Within GGA-PBEsol, ordered HgS0.6Se0.4(11-20) surface (space group R3m, rhombohedral) (8.5 Å slab) is found to have a surface formation energy of 0.18 J m-2.
H1 In1 O2(100) surface (space group Pmn2_1, orthorhombic) (16.7 Å slab) was studied in MACE-MPA-0 (machine-learned potential), where its surface formation energy equals 1.15 J m-2.
Si4 Ta1 Ti1(100) surface (space group Pmma, orthorhombic) (7.1 Å slab) was studied in PET-OMat-S (machine-learned potential), where its surface formation energy equals 1.53 J m-2.
Within RPBE, Mn3 Sn1(0001) surface (space group P6_3/mmc, hexagonal) (8.5 Å slab) (remark: doubtful: it includes the strain energy of another functional's geometry) is found to have a surface formation energy of 1.30 J m-2.
Co1 Pd1 Si2(100) surface (space group P2_1, monoclinic) (4.6 Å slab) was studied in GGA-PBE (remark: doubtful: it includes the strain energy of another functional's geometry), where its surface formation energy equals 0.88 J m-2.
Experiment gives K (Im-3m) a mean surface energy of 0.12 J/m². Within r²SCAN, the (111) surface of K (space group Im-3m) (12.2 Å film) (remark: doubtful: it includes the strain energy of another functional's geometry) is found to have a surface formation energy of 0.14 J m-2.
Cu1 Sc1(010) surface (space group Cmcm, orthorhombic) (19.8 Å slab) was studied in PET-OMAD-S (machine-learned potential), where its surface formation energy equals 1.10 J m-2.
As measured, Ta (Im-3m) has a mean surface energy of 2.5 J/m² (solid-vapor, at the melting point). Within EAM (force field), body-centered cubic Ta(001) surface (8.2 Å slab) is found to have a surface formation energy of 2.28 J m-2.
The (11-20) surface of AuInSn (space group R-3m) (4.7 Å film) was studied in r²SCAN+SOC (remark: doubtful: it includes the strain energy of another functional's geometry), where its surface formation energy equals 0.59 J m-2.
The (110) surface of zinc-blende GaN (space group F-43m) (4.8 Å film) was studied in PET-OMAD-S+D3(BJ) (machine-learned potential), where its surface formation energy equals 2.35 J m-2.
Within PBE+D4, orthorhombic CsAgCl2(001) surface (11.6 Å slab) (remark: doubtful: it includes the strain energy of another functional's geometry) is found to have a surface formation energy of 0.22 J m-2.
Within MACE-MPA-0 (machine-learned potential), the (010) surface of NiNbO4 (space group P2/c) (10.9 Å film) is found to have a surface formation energy of 0.92 J m-2.
L21 NbNi2Al(110) surface (6.3 Å slab) was studied in LDA (remark: doubtful: it includes the strain energy of another functional's geometry), where its surface formation energy equals 2.49 J m-2.
Au1 Hf2(001) surface (space group I4/mmm, tetragonal) (17.6 Å slab) was studied in GGA-PBE, where its surface formation energy equals 2.74 J m-2.
ordered GaP0.4As0.4Sb0.2(010) surface (space group Cm, monoclinic) (8.0 Å slab) was studied in LDA (remark: doubtful: it includes the strain energy of another functional's geometry), where its surface formation energy equals 0.78 J m-2.
La1 O2 Rb1(11-20) surface (space group R-3m, rhombohedral) (7.5 Å slab) was studied in GGA-PBE, where its surface formation energy equals 0.65 J m-2.
Within MACE-MPA-0 (machine-learned potential), orthorhombic PtSi(001) surface (space group Pnma, orthorhombic) (5.9 Å slab) is found to have a surface formation energy of 1.28 J m-2.
The (001) surface of Ru2Rh (space group C2/c) (10.6 Å film) was studied in GGA-PBEsol (remark: doubtful: it includes the strain energy of another functional's geometry), where its surface formation energy equals 2.86 J m-2.
As measured, Fe (Im-3m) has a mean surface energy of 2.1 J/m² (generally measured just below the melting point). The (111) surface of Fe (space group Fm-3m) (5.9 Å film) was studied in EAM (force field), where its surface formation energy equals 1.43 J m-2.
Within GGA-PBE, Al1 As2 In2 P1(010) surface (space group Cm, monoclinic) (4.2 Å slab) is found to have a surface formation energy of 0.45 J m-2.
Al1 Nb1 O4(010) surface (space group Cmmm, orthorhombic) (9.9 Å slab) was studied in GGA-PBE, where its surface formation energy equals 0.37 J m-2.
Within LDA, P2 W1(100) surface (space group C2/m, monoclinic) (14.9 Å slab) (remark: doubtful: it includes the strain energy of another functional's geometry) is found to have a surface formation energy of 1.91 J m-2.
Within GGA-PBE, the (010) surface of NiAgAl2 (space group C2/m) (4.3 Å film) is found to have a surface formation energy of 1.32 J m-2.
Within GGA-PBE, the (100) surface of BaHCl (space group P4/nmm) (11.1 Å film) is found to have a surface formation energy of 0.41 J m-2.